Simulation summary

r²SCAN ΔSCF on r²SCAN+rVV10 geometries run on clean C54 TiSi2(001) surface, surface Ti atom (bonded to H and 8 Si, and to C and Ru of the adsorbate; level with the adsorbate-free surface's top heavy atom; one of 2 alike) beside intact adsorbed RuCp2, adsorbed at a surface density of 0.64 × 10¹⁴ per cm² (remark: its lab check passed, but had no case like this; the thin slab distorts; the surface is metastable, as it has a lower form; partly dissociated, with a bond stretched by over 18%; its calibration, in a metal, may not carry over) finished: Ti 2p3/2 BE (vs. EF, one-point calibration to experiment) = 453.88 eV
PBEsol ΔSCF on r²SCAN+rVV10 geometries run on bare TiN (100) substrate, surface Ti atom (bonded to 5 N, and to N of the adsorbate; 0.1 Å below the adsorbate-free surface's top heavy atom) beside intact adsorbed trisilylamine, adsorbed at a surface density of 0.86 × 10¹⁴ per cm² (remark: its lab check passed, but had no case like this; its calibration, in a metal, may not carry over; at best metastable, as a reacted form is lower) finished: Ti 2p3/2 BE (vs. EF, one-point calibration to experiment) = 454.67 eV
PBEsol ΔSCF on r²SCAN geometries run on monoclinic HfO2(010) between TiN(001) electrodes with 3.7 more O per nm², Ti atom (bonded to 2 O at 1.91 to 2.51 Å and 5 N at 2.11 to 2.40 Å; bonded to the added O; 0.3 Å outside the electrode's outer plane) at interstitial O (2.0 Å into the monoclinic HfO2(010) from the electrode's outer plane) in a stack (remark: atoms' shifts narrowly missed their lab check; one small model of the interface; includes a wider rearrangement of the stack) finished: Ti 2p3/2 BE (vs. EF, calibrated to one measured line) = 456.52 eV, Ti 2p core-electron binding energy (CEBE) minus its mean inside the electrode without the defect = 1.09 eV, Ti 2p initial-state shift with respect to the average binding energy in the electrode interior of the defect-free stack = 1.12 eV, screening term of ΔBE(Ti 2p) vs. avg. BE inside the electrode without the defect = -0.03 eV